With DFT-r2SCAN, we obtain for HfZrSi3 (space group Cc, monoclinic) a shortest distance from Si to its first shell of neighbours of 2.463 Å and a longest distance from Si to its first shell of neighbours of 3.017 Å. Calculations on Pt3CoSi4 (space group P21/m, monoclinic) with DFT-PBEsol yield a shortest distance from Si to its first shell of neighbours of 2.303 Å and a longest distance from Si to its first shell of neighbours of 2.999 Å. Calculations on SnSi5C6 (space group Cm, monoclinic) with DFT-PBEsol yield a shortest distance from Si to its first shell of neighbours of 1.827 Å and a longest distance from Si to its first shell of neighbours of 1.958 Å. With DFT-PBEsol, we obtain for Ir2PtNiSi4 (space group Pm, monoclinic) a shortest distance from Si to its first shell of neighbours of 2.354 Å and a longest distance from Si to its first shell of neighbours of 2.800 Å. Calculations on beta-lutetium disilicate with DFT-PBE yield a shortest distance from Si to its first shell of neighbours of 1.638 Å and a longest distance from Si to its first shell of neighbours of 1.649 Å. With DFT (LDA), we obtain for GeSi2N4 (space group Pm, monoclinic) a shortest distance from Si to its first shell of neighbours of 1.716 Å and a longest distance from Si to its first shell of neighbours of 1.755 Å. With DFT-PBEsol, we obtain for GeSi2O6 (space group C2) a shortest distance from Si to its first shell of neighbours of 1.623 Å and a longest distance from Si to its first shell of neighbours of 1.631 Å. With DFT-r2SCAN, we obtain for SnGeSi4 (space group Cm, monoclinic) a shortest distance from Si to its first shell of neighbours of 2.317 Å and a longest distance from Si to its first shell of neighbours of 2.604 Å. With DFT-PBE, we obtain for ordered NiGe0.5Si0.5 (space group P21/m, monoclinic) a shortest distance from Si to its first shell of neighbours of 2.287 Å and a longest distance from Si to its first shell of neighbours of 2.413 Å. With DFT-PBEsol, we obtain for SiSn (space group Cm) a shortest distance from Si to its first shell of neighbours of 2.448 Å and a longest distance from Si to its first shell of neighbours of 3.418 Å. Calculations on PdNi3Si4 (space group Pm, monoclinic) with DFT-PBE yield a shortest distance from Si to its first shell of neighbours of 2.259 Å and a longest distance from Si to its first shell of neighbours of 2.769 Å. Calculations on ordered W0.5Mo0.5Si2 (space group P2, monoclinic) with DFT-PBEsol yield a shortest distance from Si to its first shell of neighbours of 2.550 Å and a longest distance from Si to its first shell of neighbours of 2.672 Å. With DFT-PBEsol, we obtain for ordered Ge1.5Si1.5N4 (space group Pm, monoclinic) a shortest distance from Si to its first shell of neighbours of 1.725 Å and a longest distance from Si to its first shell of neighbours of 1.770 Å. Calculations on GeSiN2O (space group Cm, monoclinic) with DFT-PBE yield a shortest distance from Si to its first shell of neighbours of 1.646 Å and a longest distance from Si to its first shell of neighbours of 1.752 Å. Calculations on ordered TiSi0.5Ge0.5 (space group P2/m, monoclinic) with DFT-PBE yield a shortest distance from Si to its first shell of neighbours of 2.603 Å and a longest distance from Si to its first shell of neighbours of 2.917 Å. With DFT-PBE, we obtain for IrNi3Ge2Si2 (space group Pm, monoclinic) a shortest distance from Si to its first shell of neighbours of 2.293 Å and a longest distance from Si to its first shell of neighbours of 2.774 Å.